{"compound": "PdRu5Zr6", "space_group": "C2/m, #12", "method": "optB86b-vdW", "density of states within about 0.4 eV of the Fermi energy [states/eV per atom]": 0.584}
{"compound": "MgAu5As", "space_group": "P4/mmm", "system": "Ag substituting for Au (10-fold site), 1 in 20", "method": "TM", "density of states within about 0.4 eV of the Fermi energy [states/eV per atom]": 0.364}
{"compound": "bcc tungsten", "method": "LAK", "density of states within about 0.4 eV of the Fermi energy [states/eV per atom]": 0.384}
{"compound": "Ta3WSe8", "system": "sheet", "method": "r2SCAN+SOC", "density of states within about 0.4 eV of the Fermi energy [states/eV per atom]": 0.413}
{"compound": "Ru3Si2V", "space_group": "P4/mmm, #123", "method": "DFT-r2SCAN", "density of states within about 0.4 eV of the Fermi energy [states/eV per atom]": 0.382, "electron spin polarization in an energy window around EF [%]": 40.05, "maximum site-projected spin moment [Bohr magnetons]": 1.149}
{"compound": "MoS2Se2Ti", "space_group": "P3m1, #156", "system": "neutral titanium vacancy (V_Ti), 24-atom cell", "method": "DFT-r2SCAN", "remark": "doubtful: the cell, or its vacuum, may be too small for this result", "density of states within about 0.4 eV of the Fermi energy [states/eV per atom]": 0.065}
{"compound": "A15 IrMo3", "system": "palladium substitutional on molybdenum (Pd_Mo), 1 in 24", "method": "optPBE-vdW", "density of states within about 0.4 eV of the Fermi energy [states/eV per atom]": 0.988}
{"compound": "La2Au", "space_group": "Pnma", "method": "DFT-PBEsol", "density of states within about 0.4 eV of the Fermi energy [states/eV per atom]": 1.015}